NbTaC2 (P4/mmm); r²SCAN; lattice constant a: 3.164 Å; lattice constant c: 4.474 Å; density: 11.04 g/cm³; mean distance to the nearest neighbour: 2.237 Å; shortest distance from C to its first shell of neighbours: 2.237 Å; longest distance from C to its first shell of neighbours: 2.237 Å
Ga3AlSbP3 (R3m); PBEsol; density: 4.236 g/cm³; mean distance to the nearest neighbour: 2.410 Å; lattice constant a: 7.937 Å; lattice constant c: 9.718 Å; mean distance from the Sb site to its 4 nearest neighbours: 2.554 Å
Pb6S5Se (P-6m2); HSE06; calculated band gap: 1.79 eV
AlBN2 (Pmm2); TPSS; calculated smallest direct gap: 2.882 eV
AlGa2Sb3 (P3m1), P3m1-ordered, unlike-pair fraction 33%; PET-OMAD-S (machine-learned potential); energy relative to the P3m1 order with 17% unlike pairs: 0.750 meV/atom
HfSiO4 (P-6m2), -2% biaxial strain in the (10-10) plane; SevenNet-0 (machine-learned potential); energy relative to the unstrained cell: 6.399 meV/atom; mean in-plane stress, positive in tension: -2.151 GPa
VTiO3 (R3c); r²SCAN; net moment: 0.60 μB per atom
Ti2SrBaO6 (Pm), +2.4% biaxial strain parallel to (001); PBE; volume: 13.2 Å³ per atom